Simulation summary

Task: estimate the rev-vdW-DF2 result for CH2CH2I adsorbed on the Mo(110) surface precovered with 3.6 × 10^14 PF3/cm² (1.12 nm² of surface per periodic cell).
Answer: net Bader charge on the adsorbate -0.38 e, work function change on adsorption -0.38 eV and highest harmonic wavenumber of the adsorbate 3089 cm-1

Q: What does PW6B95-D3(BJ)//ωB97X-D3(BJ) give for Pt(NH2)F5 + NH3 → Pt(NH2)2F4 + HF (gas-phase protonolysis) (remark: the same calculation in ωB97M-V missed its lab check on activation energies; strong spin-orbit coupling is left out)?
A: The activation enthalpy at 298 K (from separated reactants, triplet path) is 1.4 kJ/mol.